Simulation summary

Crystal & Space group & System & Theory & Work function [eV] \\
\hline
Al2 C1 S1(11$\bar{2}$0) slab & R3m & film 8.5 angstroms in thickness & PBE & 3.84 \\